Computed values

Q: What does PBEsol, from the Fermi surface give for Y₇Pt₃ (space group #186)?
A: The ⟨ħω_p⟩ is 1.52 eV.

Q: What does DFT (PBE) give for Ga4Al6Sn (space group I4/mmm)?
A: The volume per atom is 18.5 Å³ per atom.

Task: estimate the DFT (r2SCAN) result for KSe (dipotassium diselenide) (space group #176).
Answer: magnetization M 0.00 μ_B/atom

Task: estimate the r2SCAN+rVV10 result for La₂YGa (space group #123).
Answer: D_calc 6.42 g/cm^3, decomposition energy ΔEd (compound minus competing phases) 109 meV/atom, cohesive energy 4.25 eV/atom and D(EF) 0.93 per eV per atom

Task: estimate the r2SCAN, from the Fermi surface result for Ni₃InSnS₂ (space group #166).
Answer: ⟨ħω_p⟩ 3.84 eV

Q: What does hybrid DFT (HSE06) give for SrCa(O2)2 (space group I41/amd)?
A: The formation enthalpy is -1.87 eV/atom.

Q: What does rev-vdW-DF2 give for Ba₅Sb₂Te₄F₈ (space group #42)?
A: The magnetization M is 0.00 μ_B/atom.

Q: What does DFT (r2SCAN) give for PbSnO3 (space group R3c)?
A: The formation enthalpy is -1.58 eV/atom.